Computed values

r²SCAN gives LiMgIrSn (F-43m, No. 216) a net moment of 0.00 μB/atom.
optB88-vdW gives CaGa (Cmcm, No. 63) a net moment of 0.00 μB/atom.
r²SCAN gives Y3C2 (P-3m1, No. 164) a net moment of 0.00 μB/atom.
r²SCAN+U gives CaLaCr2O6 (Pmn21) a net moment of 0.00 μB/atom.